Computed values

## Li4HgP2 (lithium mercury phosphide) (Pmn21)
r2SCAN meta-GGA results
volume: 15.6 A^3/atom

## CBrCl3 (R3m)
rev-vdW-DF2 results
volume: 28.5 A^3/atom